GaAlIn2O6 in R3, #146; PBE (remark: doubtful: it includes the strain energy of another functional's geometry); mixing energy relative to InAlO3 and InGaO3 in the R32 structure -1.218 meV per atom
NbFeO4 in Cmmm, #65, N_{O} defect (next to 1 Fe and 2 Nb), on 1 of 24 sublattice sites; PBE; calculated HOMO-LUMO energy gap ΔEHL 0.000 eV
Mg3CdSTe3 in Pmm2, #25; r2SCAN+D4; GH 15.29 GPa; aggregate Young's modulus Y (VRH) 41.06 GPa; Poisson's ratio νH in the Hill approximation 0.342; isotropic aggregate VP 3.954 km/s; speed of sound (shear waves, polycrystal) 1.935 km/s; Debye temperature from elastic constants 207.1 K
Sb4S3Te3, Br_{Te} defect (site 1 of 3) in a sheet, on 1 of 6 sublattice sites; HSE06; calculated maximum gap around the Fermi energy 1.000 eV; calculated HOMO-LUMO energy gap ΔEHL 0.000 eV
HfSTe in P3m1, sheet, 1 layer; PET-OMat-S (machine-learned potential) (remark: doubtful: it includes the strain energy of another functional's geometry); formation energy per atom -1.19 eV atom⁻¹
Sc2SeTe2 in R-3m, #166, nanosheet, 1 monolayer; PBE+D2 (remark: doubtful: the gap is so narrow that the bands may be crossed or inverted); calculated minimum vertical band gap 0.901 eV
B2 CoTi in Pm-3m, (110) surface, 4.2 Å film; PBE; surface energy per unit area 1.80 J m⁻²
In4Te2SeS in P3m1, #156, Bi_{Se} defect, on 1 of 4 sublattice sites; PBE+D3(BJ); cell parameter a 4.189 Å; cell length c 16.85 Å; average distance from the dopant site to its 3 nearest neighbors 2.859 Å; lattice volume change on a per-atom basis 1.303 %
rock-salt ZnO in Fm-3m, (110) surface, 13.8 Å film; PBE; average nearest-neighbor distance 2.103 Å; film thickness (nucleus to nucleus) 12.16 Å; minimum distance between any two atoms 2.046 Å
CoFe2Mo3B3 in Amm2, #38; PBEsol; mass density 8.938 g/cc; average nearest-neighbor distance 2.211 Å; cell parameter a 3.120 Å; b-axis length 10.09 Å; cell length c 5.796 Å; mean separation ⟨d⟩ between iron and its 12 closest neighbors 2.429 Å
SnGe in R-3m, #166, (11-20) surface plane, H-terminated 8.8 Å slab; r2SCAN; valence band maximum below the vacuum level 4.65 eV
SnGeSiN4 in P21/m, #11; LDA; mean atomic volume 12.8 Å³ per atom
wurtzite CdS in P63mc, #186; LDA; formation energy per atom -0.69 eV atom⁻¹ [lab value: formation enthalpy = -149.4 kJ/mol, or -0.7742 eV/atom (hexagonal, 298 K)]
Si3GeSn2 in P3m1, #156; PBE (remark: doubtful); density of states N(E) averaged over approximately EF ± 0.2 eV 0.065 states/eV per atom
Ge3N4 in I-43d; PET-OMAD-S+D3(BJ) (machine-learned potential); mean atomic volume 11.1 Å³ per atom
SnHfGe2O8 in I-4, #82, F_{O} defect (2-fold site), 12.5% F doping; MS2; calculated maximum gap around the Fermi energy 1.766 eV; calculated HOMO-LUMO energy gap ΔEHL 0.000 eV
AlInSc2YN5 in Imm2, #44; SevenNet-l3i5 (machine-learned potential) (remark: doubtful: the cell and its end members may not have kept one structure); mixing energy relative to Sc3InAlN5 and Y3InAlN5 in the Imm2 structure 2.35 meV per atom
rutile GeO2 in P42/mnm, Cl substituting for O, 1 in 16; r2SCAN; substitution energy 5.77 eV
ilmenite-type LiNbO3 in R-3, (11-20) surface, 10.4 Å film; PBEsol; calculated minimum vertical band gap 3.767 eV [lab value: bulk LiNbO3 (R3c): smallest direct gap = 3.8 eV (single crystal, optical absorption)]
ZnMg3O4 in C2/m, #12, (010) surface plane, 4.5-Å-thick slab; PBE; valence band maximum below the vacuum level 4.33 eV
In5P2AsSb2 in Cm, neutral Sb-on-In antisite (next to 3 P and 1 Sb), 30-atom cell, from the pure elements; r2SCAN; energy of formation 1.89 eV
PdTiGe in P31m, #157, V_{Ti}⁰ defect, periodic cell with 27 atoms; PBE; mean outward displacement of first-shell atoms from the defect site 0.009 Å; largest displacement of a host atom 0.540 Å
AlGa4As5 in Imm2, #44, (100) surface plane, 8.1-Å-thick slab; PBEsol (remark: doubtful: the k-points may have missed a band edge, or a crossing of bands); electron affinity χ 4.08 eV
WNbTaC3 in Imm2, #44; WC; density of states N(E) averaged over approximately EF ± 0.2 eV 0.398 states/eV per atom
MoWTa2N4 in P-6m2, #187, Ta_{W}⁰ defect, periodic cell with 32 atoms; LDA; density of states N(E) averaged over approximately EF ± 0.4 eV 0.310 states/eV per atom
Sc2AlN3 in I4/mmm, #139; PBE; cell parameter a 3.129 Å; cell length c 13.07 Å
InGa3Se3S in P3m1, Al substituting for In, 1 in 4; PET-OMAD-S+D3(BJ) (machine-learned potential); substitution energy -0.66 eV
Cd3MgS2Te2 in R3m, #160, (11-20) surface plane, 6.5-Å-thick slab; r2SCAN; electron affinity χ 3.66 eV
Sb2SeTe2 in R3m; PET-OMat-S+D3(BJ) (machine-learned potential); formation energy per atom -0.16 eV atom⁻¹
SnZnLi2O4 in C2/m, #12, Mg_{Li} defect, 25% Mg doping; PBE; cell parameter a 10.23 Å; b-axis length 3.183 Å; cell length c 5.400 Å; average distance from the dopant site to its 6 nearest neighbors 2.155 Å; lattice volume change on a per-atom basis 4.386 %
AlTi in Pmmm, #47; PBE; density of states N(E) averaged over approximately EF ± 0.2 eV 0.953 states/eV per atom
Al2AsSb in P3m1, #156, (11-20) surface plane, 8.4-Å-thick slab; PBEsol; average nearest-neighbor distance 2.492 Å; film thickness (nucleus to nucleus) 7.225 Å; minimum distance between any two atoms 2.419 Å